We ran r2SCAN on Ba2Ag7Zn [P-4m2] and found that its ρλ along the worst axis is 36.5 ×10⁻¹⁶ Ω m².

We ran r2SCAN on Lu2WO6 [P2_12_12_1] and found that its effective mass of electrons is 13.00 m_e.

When YRuIn [P-62m] is calculated with r2SCAN, the nearest-neighbour bond length d(Ru–In) is 2.75 Å and the nearest-neighbour bond length d(Y–Ru) is 3.01 Å.

When Cs3SrCd2Br9 [P-3m1] is calculated with HSE06, the calculated minimum direct energy gap is 3.40 eV, the calculated electronic band gap Eg with SOC included is 3.24 eV and the calculated direct band gap with SOC is 3.25 eV.

When Mg4PtSn [C2/c] is calculated with r2SCAN, the mean Bader atomic volume of magnesium is 8.6 Å3, the mean Bader atomic volume of platinum is 40.8 Å3 and the mean Bader atomic volume of tin is 56.2 Å3.

We ran r2SCAN on Hf4MnPd3 [P4/mmm] and found that its total magnetic moment per atom is 0.00 μ_B/atom.

We ran r2SCAN+rVV10 on CsKBaCdBi2 [Pmc2_1] and found that its cadmium electric field gradient (Vzz) is -3.38 ×10²¹ V/m² and its asymmetry parameter of the electric field gradient at Cd is 0.60.

When Y2ScZnC [P4/mmm] is calculated with r2SCAN, the mean ε2 over 800–2500 nm (interband only, no Drude term) is 18.

We ran r2SCAN on La2Ag3Al [Cm] and found that its elastic constant C44 is 21.5 GPa, its elastic constant C55 is 17.6 GPa, its elastic constant C66 is 18.9 GPa, its elastic constant C15 is 3.5 GPa, its elastic constant C25 is 8.9 GPa and its elastic constant C35 is 2.6 GPa.

We ran r2SCAN on La4SiO8 [Pnma] and found that its elastic constant C44 is 47.2 GPa, its elastic constant C55 is 42.3 GPa and its elastic constant C66 is 45.4 GPa.

We ran r2SCAN+rVV10 shifted to the HSE06 gap on Ba3As2O [Pbam] and found that its refractive index along the a axis at 589 nm is 3.05, its index of refraction along b at a wavelength of 589 nm is 2.84 and its real part of the refractive index for E ∥ c at 589 nm is 2.91.

We ran r2SCAN on SrMgIn2Ga2 [P-3m1] and found that its DOS at the Fermi level is 0.43 per eV per atom.

We ran r2SCAN + SOC on NbMn3Rh4 [P4/mmm] and found that its MAE per unit volume is 0.38 MJ/m³, its magnetic anisotropy energy (MAE) is 0.093 meV per magnetic atom, its magnetocrystalline anisotropy field μ₀H_A is 0.68 T, its hardness parameter κ is 0.49, its theoretical (BH)_max is 398 kJ/m³ and its net spin magnetization is 1.42 T.

When Ta5Ru6Pt [Immm] is calculated with r2SCAN, the V/N is 15.5 Å³/atom.

We ran r2SCAN on Cu6TiGeSe8 [F-43m] (remark: metallic, and in good metals electrons carry most of the heat) and found that its Pugh's ductility index (B/G) is 4.54, its longitudinal acoustic velocity is 4.09 km s⁻¹, its speed of sound (transverse waves) is 1.69 km s⁻¹, its Debye velocity is 1.91 km s⁻¹, its ΘD is 205 K and its κ_min is 0.54 W m⁻¹ K⁻¹.

We ran r2SCAN on CuCdRhF6 [P4_2nm] and found that its distance to the convex hull is 106 meV/atom, its cohesive energy of the solid is 3.62 eV atom⁻¹ and its mass per unit volume is 5.49 g/cm^3.